Simulation summary

* Ca₂Au₉Sn [C2/m], Cd on the Au site (CdAu) (6-fold site), 1 in every 27 substituted: OFR2 (remark: doubtful: it includes the strain energy of another functional's geometry) substitution energy E_sub 0.01 eV
* Ti₄ZnInO₂ [P6̄m2], Sn on the Ti site (SnTi) (site 1 of 2), 1 in every 16 substituted: HSE06 hybrid DFT substitution energy E_sub 1.99 eV
* Cd₃SnS₄ [P4/mmm], P on the S site (PS) (next to 5 Cd and 1 Sn), 1 in every 16 substituted: r2SCAN-L (remark: doubtful: it includes the strain energy of another functional's geometry) substitution energy E_sub 1.39 eV
* K₃NaCu₂As₂ [Pm], Pb on the Na site (PbNa), 1 in every 4 substituted: HSE06 hybrid DFT (remark: doubtful) substitution energy E_sub 1.49 eV